First-principles data

When Ti2TaIn in P4/mmm is calculated with PBEsol (remark: without LO-TO splitting), the highest phonon wavenumber at q = 0 (without LO–TO splitting) is 254 cm^-1.